First-principles data

DD-PBE0 on HSE06 geometries run on monoclinic HfO2, tungsten–barium complex (W_Hf–Ba_Hf), charge -2, spin 1, about C1 symmetry, nucleus: Hf with 7 O at 1.93 to 2.48 Å, 3.53 Å from the atom with the most spin (remark: hardly checked against measurements for such a metal; the isotropic part lacks core polarization) finished: isotropic ¹⁷⁷Hf hyperfine coupling a = 6.02 MHz, axial ¹⁷⁷Hf hyperfine coupling b (A∥ = a + 2b) = 0.46 MHz